Calculated properties

Q: What does DFT-r2SCAN give for AuRhSe4 in P2/m?
A: The states at the Fermi level per eV per atom of its element (Au 5d) is 0.011, the states at the Fermi level per eV per atom of its element (Rh 4d) is 0.016 and the states at the Fermi level per eV per atom of its element (Se 4p) is 0.017.

Q: What does DFT-r2SCAN give for LaV2Al20 in Fd-3m?
A: The states at the Fermi level per eV per atom of its element (La 5d) is 0.44, the states at the Fermi level per eV per atom of its element (La 4f) is 0.22, the states at the Fermi level per eV per atom of its element (V 3d) is 0.73 and the states at the Fermi level per eV per atom of its element (Al 3p) is 0.19.

Task: estimate the DFT-r2SCAN result for Er3Fe2Ge3 in Cmcm.
Answer: states at the Fermi level per eV per atom of its element (Er 5d) 0.40, states at the Fermi level per eV per atom of its element (Fe 3d) 1.11, states at the Fermi level per eV per atom of its element (Ge 4s) 0.010 and states at the Fermi level per eV per atom of its element (Ge 4p) 0.11

Q: What does r2SCAN+rVV10 give for Y3PdTe2 in C2/m?
A: The states at the Fermi level per eV per atom of its element (Y 4d) is 0.84, the states at the Fermi level per eV per atom of its element (Pd 4d) is 0.12, the states at the Fermi level per eV per atom of its element (Te 5s) is 0.006 and the states at the Fermi level per eV per atom of its element (Te 5p) is 0.091.